Sn-site Ag (AgSn) in alpha-tin monoxide (P4/nmm) (best-case growth conditions for incorporation, μ_Ag = 0 eV and μ_Sn = 0 eV with the elemental standard states as zero) was studied in r2SCAN+rVV10 with HSE06 band edges (remark: an unsure finite-size correction; not converged with the cell's size; not checked against measurements), where its formation energy with Fermi level at valence band top (charge -1) equals 1.69 eV and its formation energy with Fermi level in mid gap equals 1.55 eV.

Within RPBE//r2SCAN+rVV10, bis(dimethylamino)dimethylsilane adsorbed on clean TiN(100) (1.16 nm² periodic slab model) (remark: not checked against measurements) is found to have a molecular adsorption energy (negative if bound) of 0.90 eV.

Within LAK ΔSCF on r2SCAN geometries, an In atom (with a share of the trapped electrons; neighbours O at 2.09, 2.09 and 2.15 Å; nearest metal Ga at 2.62 Å; 3.93 Å from the defect) at interstitial H (charge -1; as a hydroxyl; nearest metals Ga at 2.2 Å, In at 2.5 Å, Zn at 2.6 Å, Ga at 2.7 Å and Ga at 2.8 Å) in amorphous InGaZnO4 (cooled at 3 K/ps) (remark: not checked against measurements; a learned potential made the glass; it may ionize in a larger cell; metals trap two of the electrons, and in HSE06 such forms are almost never as stable as charge +1; includes a lasting rearrangement of the glass; without the cell's charged background, about 0.2 eV higher per unit of positive charge) is found to have a core-level In 3d binding-energy shift (relative to its element's mean in the defect-free film) of -0.74 eV.

Within r2SCAN+rVV10, an adatom of Ni on free-standing monolayer 1T-HfSe2 (remark: not checked against measurements) is found to have a binding energy of the free neutral atom to the sheet (positive if bound) of 4.01 eV.

Within r2SCAN+rVV10//rev-vdW-DF2, the reaction Ti(Cp)* → Ti* + (Cp)* on Si-terminated C49-TiSi2(021) (axes a < c < b) (remark: this method puts whole depositions too far uphill) is found to have a reaction energy (each species adsorbed separately) of 2.03 eV.

an isolated pair of neutral Ne and Zr atoms (lowest electronic state found, relative to the separate atoms) was studied in scalar-relativistic PBE0 (remark: not checked against measurements), where its interaction energy (0.2 Å apart) equals 7643.7 eV, its interaction energy (0.25 Å apart) equals 4784.2 eV, its interaction energy (0.3 Å apart) equals 3125.0 eV, its interaction energy (0.35 Å apart) equals 2128.1 eV, its interaction energy (0.4 Å apart) equals 1508.1 eV and its interaction energy (0.45 Å apart) equals 1105.6 eV.

D8m pentatungsten trisilicide was studied in r2SCAN (remark: not checked against measurements), where its share of the projected density of states at the Fermi level (Si s orbitals) equals 1 %, its share of the projected density of states at the Fermi level (Si p orbitals) equals 5 %, its share of the projected density of states at the Fermi level (Si d orbitals) equals 2 %, its share of the projected density of states at the Fermi level (W s orbitals) equals 3 %, its share of the projected density of states at the Fermi level (W p orbitals) equals 3 % and its share of the projected density of states at the Fermi level (W d orbitals) equals 87 %.

charge-compensated Mo-doped polar orthorhombic ZrO₂ (Pca2_1) with Mo on 6.25% and vacancies on 3.12% of the cation sites (fully relaxed, single Zr₂₉Mo₂O₆₄ SQS) was studied in r2SCAN+rVV10, where its mean Bader charge of Mo equals 2.85 e, its mean Bader charge of Zr equals 2.69 e and its mean Bader charge of O equals -1.31 e.

N on O's site in monoclinic HfO2 (P21/c) (charge +4, at a 3-fold site of O, C1 symmetry) was studied in r2SCAN, where its mean distance from N to 2 O neighbours (for the defect's N) equals 1.365 Å and its net spin moment equals 1 μB.

Within r2SCAN (VASP), Cu occupying an interstitial site at a (4,1) stacking fault lying in the (0001) plane of silicon carbide (SiC) (P6₃mc) (4H host, Zhdanov sequence running toward the Si-terminated surface, +1 charge state, energy zero at its ground-state bulk site on the polar SF's lower-energy side) (remark: not checked against measurements; uncertain by about 0.005 eV from the potential step across the fault) is found to have a site energy (4.1 Å from the fault's middle towards the cation face, beside 3 C) of 0.440 eV, a site energy (8.5 Å from the fault's middle towards the anion face, beside 4 C) of 0.003 eV, a site energy (8.5 Å from the fault's middle towards the cation face, beside 4 Si and 6 C) of 1.686 eV, a site energy (9.1 Å from the fault's middle towards the anion face, beside 4 Si and 6 C) of 1.615 eV and a site energy (11.0 Å from the fault's middle towards the anion face, beside 3 C) of 0.322 eV.

gaseous GaMe(SiMe3)⁻ (anion of: methyl(trimethylsilyl)gallium) was studied in ωB97M-V//ωB97X-D3(BJ), where its ground-state spin multiplicity equals 1.

Within r2SCAN + transition-state theory with r2SCAN vibrations, the Au adatom on the Al/Au-terminated (101̄) surface of P21/m AuAl (ideal surface cut, minimum-energy termination, setting with β = 92°) (remark: this method missed its lab check on pure metals' adatoms; may depend on the cell's size; this ideal face wouldn't be stable in equilibrium) is found to have a log10 of the defect's own diffusion coefficient in cm²/s at 300 °C (along [010]) of -5.1.

Al₃Li (Pm3̄m) (at stoichiometry) was studied in r2SCAN + transition-state theory with r2SCAN vibrations (remark: this method missed its lab check on diffusion in compounds; a lower path may exist), where its Arrhenius activation energy at 300 °C of the net-transport (not tracer) diffusivity of whole formula units equals 1.84 eV, its log10 of the net-transport (not tracer) diffusivity of whole formula units in cm²/s at 100 °C equals -25.5, its log10 of the net-transport (not tracer) diffusivity of whole formula units in cm²/s at 300 °C equals -16.7, its log10 of the net-transport (not tracer) diffusivity of whole formula units in cm²/s at 400 °C equals -14.3, its prefactor of the net-transport (not tracer) diffusivity of whole formula units equals 0.3 cm²/s and its activation volume of the net-transport (not tracer) diffusivity of whole formula units equals 1.00 atomic volumes.

Within r2SCAN+rVV10, the band of the symmetric C-H stretch of CH3 bonded to Si (2 modes per cell) at the reacting site after the step O-H* + SiMe2(NMe2)2 → O-SiMe2(NMe2)* + HNMe2 on α-cristobalite SiO2(101) with 4.9 single silanols per nm² (1.6 nm² cell) (remark: such values missed their lab check in r2SCAN+rVV10; the product may have lower forms) is found to have a harmonic wavenumber (intensity-weighted mean) of 3015 cm-1, an anharmonic wavenumber (Morse estimate) of 2887 cm-1 and a harmonic wavenumber with D in place of H of 2167 cm-1.

Within LAK on r2SCAN geometries, an O atom (bonded to 2 In and 1 Zn at 1.91 to 2.10 Å) in amorphous InZnO_x (In/Zn = 5/1) (pristine structure from quench run 1) (remark: such values missed their lab check; a learned potential made the glass) is found to have a quadrupole coupling C_Q of ¹⁷O of 3.52 MHz.

restructured pre-fluorinated monoclinic ZrO₂(1̄11) carrying F, following adsorption of 4.5 HF molecules per nm² (in-plane supercell area: 1.33 nm2) was studied in r2SCAN+rVV10 (remark: a rebuilt layer, which a real surface needn't reach), where its mean Bader charge (added H bonded to 1 O) equals 0.64 e and its mean H-O bond length (added H bonded to 1 O) equals 0.966 Å.